Simulation summary

rhombohedral ordered Ba0.5Sr0.5O (R-3m), Fe in an interstitial position | r²SCAN, against HSE06's band edges | defect's donor level, below the conduction-band bottom: 0.43 eV | defect's deepest level, from the nearer band edge: 1.25 eV
AuCu3-type YSn3 (Pm-3m) | r²SCAN+rVV10 | net magnetic moment: 0.00 μB per atom
hexagonal C6N16 (P63/m) | r²SCAN+rVV10 | density: 1.87 g/cm³ | energy above competing phases: 408 meV/atom | cohesive energy: 5.22 eV/atom
orthorhombic VB (Pnma) | r2SCAN | formation energy: -0.91 eV per atom [expt.: VB (Cmcm): formation enthalpy -138.49 kJ/mol (298 K)]
monoclinic Li2SrI4 (C2/m) | r²SCAN+rVV10 | bulk modulus: 14 GPa
monoclinic Ga7BN8 (Cm), (001) slab | DD-RSH-CAM, as a correction to r²SCAN+rVV10 (remark: from the mean of two faces 0.4 eV apart) | electron affinity by DD-RSH-CAM: 2.84 eV | ionisation energy by DD-RSH-CAM at the most stable face: 6.70 eV
trigonal AlGeSe3 (P-31m) | HSE06 | calculated band gap: 2.17 eV
tetragonal Cu2BeGeTe4 (I-4) | r²SCAN+rVV10 | energy of the cheapest swap of two unlike atoms: 0.32 eV
tetragonal HfNiRh2 (P4/mmm) | r2SCAN | net magnetic moment: 0.24 μB per atom
rhombohedral CdAlBiTe (R3m) | r2SCAN | density: 5.89 g/cm³ | energy above competing phases: 2 meV/atom | cohesive energy: 2.59 eV/atom
hexagonal ordered Cs0.75K0.25 (P63/mmc), (10-13) slab | r²SCAN+rVV10 | surface energy: 0.11 J/m²
orthorhombic RbTaWO6 (Imma) | DD-r²SCANH with spin-orbit coupling | excess of the least direct gap over the band gap by DD-r2SCANH: 0.16 eV
monoclinic CuCdAlS3 (Cm), Fe replacing Al | r²SCAN, against HSE06's band edges | defect's acceptor level, above the valence-band top: 1.12 eV | defect's deepest level, from the nearer band edge: 0.81 eV | peak of the defect's emission: 0.95 eV | defect's classical barrier to capture: 1.31 eV
monoclinic ordered Bi2Se0.5S2.5 (C2/m) | r²SCAN+rVV10 (remark: no self-trapped carrier was found) | hole self-trapping energy: 0.00 eV
orthorhombic HgV2O6 (Pbcn) | r2SCAN | formation energy: -2.02 eV per atom
orthorhombic Nb8Ga (Fmmm) | r2SCAN | shear modulus: 48 GPa | Young's modulus: 132 GPa
InMoO3 (P21/m) | r²SCAN+U+rVV10 | calculated band gap: 0.84 eV
tetragonal Zn15Be16SnTe32 (I-4m2) | HSE06 | calculated band gap with spin-orbit coupling: 1.54 eV | density: 5.33 g/cm³ | energy above competing phases: 53 meV/atom
perovskite CaNbO3, (101) slab | the study of a molecule's splitting in DFT (r²SCAN, on a path from the gas that only a learned potential relaxed) (remark: on (101)) | barrier to splitting gaseous H2 in r2SCAN: 0 eV
orthorhombic Y2ZnS4 (Pnma), (310) slab | r2SCAN | surface energy: 0.74 J/m²
Zr4Pd2O (Fd-3m), (311) surface | r2SCAN | surface energy: 1.82 J/m²
hexagonal PrRhIn (P-62m) | r2SCAN | volume: 22.8 Å³ per atom
Y7ScCr8Te8O48 (P-1) | r²SCAN+U | shear modulus: 81 GPa | Young's modulus: 208 GPa
rhombohedral Tl2SnAs2O6 (R-3m) | r²SCAN+rVV10 | bulk modulus: 66 GPa
CoAlSi (P21/m), (100) surface, no spin | r2SCAN | surface energy: 1.36 J/m²
monoclinic KNa2ErI6 (C2) | r²SCAN+rVV10 (remark: 4f moments left out) | net magnetic moment: 0.00 μB per atom
hexagonal Ni2P | r²SCAN+rVV10 | formation energy: -0.51 eV per atom [expt.: formation enthalpy -44 kcal/mol (298 K)]
cubic ordered CdSe0.875S0.125 (F-43m) | r2SCAN | volume: 28.4 Å³ per atom
Cs3(O2)2 (Fdd2) | HSE06 | calculated band gap: 0.29 eV
RhZr7Ge8O32 (P1) | r2SCAN | formation energy: -2.56 eV per atom
triclinic LiNi4Cu7 (P-1), (120) slab, spin-paired calculation | RPBE | surface energy: 1.27 J/m²
triclinic Hf15NbO32 (P1) | HSE06 | calculated band gap: 1.83 eV